First-principles data

formula	symmetry	system	method	remark	result
Zr$_2$AlN MAX phase	-	O substituting for N, 25% O doping	PBE	-	N(E) within ~0.4 eV of E$_F$ 0.426 states/eV per atom
Pt3PdGeSi3	Pm	-	r2SCAN	-	N(E) within ~0.4 eV of E$_F$ 0.235 states/eV per atom
ZrTiN$_2$	Cmmm	-	LDA	-	N(E) within ~0.4 eV of E$_F$ 0.405 states/eV per atom
Co$_3$PdSi$_4$	R3	Ga substituting for Si (next to 6 Co, 1 Pd and 6 Si), 25% Ga doping	PBEsol	doubtful: the average over energy may be far from the value at the Fermi level itself, and can even change the other way	N(E) within ~0.4 eV of E$_F$ 0.348 states/eV per atom
TaNbC$_2$	Pmm2	-	PBE	-	N(E) within ~0.4 eV of E$_F$ 0.759 states/eV per atom
InAlB$_2$P$_4$	R3m	-	PW91	doubtful: the average over energy may be far from the value at the Fermi level itself, and can even change the other way	N(E) within ~0.4 eV of E$_F$ 0.079 states/eV per atom
V$_2$CoNi$_3$Sn$_2$	Pn$\bar{3}$m	-	SCAN	-	N(E) within ~0.4 eV of E$_F$ 0.905 states/eV per atom; spin polarization P close to the Fermi level 36.68 %; highest spin moment of any atom 1.620 Bohr magnetons
TaNbW$_2$Se$_8$	P$\bar{6}$m2	neutral Ta interstitial, cell size N$_{atoms}$ = 36	LAK	-	N(E) within ~0.4 eV of E$_F$ 0.364 states/eV per atom
Ti$_8$C$_5$	R$\bar{3}$m	N substituting for C (site 2 of 3), 1 in every 10 substituted	r2SCAN	-	N(E) within ~0.4 eV of E$_F$ 0.452 states/eV per atom
NbW$_2$MoSe$_8$	Pmm2	-	PBE	-	N(E) within ~0.4 eV of E$_F$ 0.266 states/eV per atom
Pd$_5$InP	P4/mmm	-	revTPSS	-	N(E) within ~0.4 eV of E$_F$ 0.214 states/eV per atom
Al$_2$Rh	P4/mmm	neutral Rh vacancy defect, cell size N$_{atoms}$ = 24	r2SCAN	-	N(E) within ~0.4 eV of E$_F$ 0.357 states/eV per atom